DFT results

formula & system & functional & remark & result \\
\hline
interstitial H in amorphous In-Si oxide (In:Si = 14:1) & Fermi level at the conduction band minimum, against ½H2 & HSE06 (relaxed in HSE06) & a learned potential made the glass; not checked against measurements & standard deviation over samples of the formation energy at the most stable site, charge +1 0.13 eV; standard deviation of the per-sample minimum formation energy over sites for q = -1 (non-hydride configurations excluded at q = -1) 0.32 eV \\
interstitial H in amorphous In-Sn oxide (In:Sn = 9:1) & Fermi level at the conduction band minimum, against ½H2 & HISS & a learned potential made the glass; not checked against measurements & standard deviation over samples of the formation energy at the most stable site, charge +1 0.24 eV; standard deviation of the per-sample minimum formation energy over sites for q = -1 (non-hydride configurations excluded at q = -1) 0.23 eV \\
oxygen vacancy in amorphous In–Zn–O (In:Zn = 1:3) & electron chemical potential at the CBM, ½O2 as the reservoir & DFT (r2SCAN) & a learned potential made the glass; not checked against measurements & standard deviation over samples of the formation energy at the most stable site, charge +2 0.29 eV \\